Computed values

interstitial N atom in the vicinity of the a-Al$_2$O$_3$/a-InGaZn$_4$O$_7$ interface, d = 1.7 Å into a-InGaZn$_4$O$_7$ (interface 1), coordination 1 Al + 2 O for charge +3 and 1 O + 3 Zn for charge -1 by HSE06 hybrid DFT (remark: one site in one model; one charge is only metastable; the glass itself may hold the carrier; this method missed its lab check; includes rebonding) => charge transition level above the a-InGaZn$_4$O$_7$ VBM for -1 → 0, at the fixed geometry of the initial charge state 1.10 eV, reorganization energy in the final charge state, q = -1 → 0 1.62 eV, offset ΔQ of the potential energy minima in the configuration coordinate diagram, 0/-1 14.7 amu^½ Å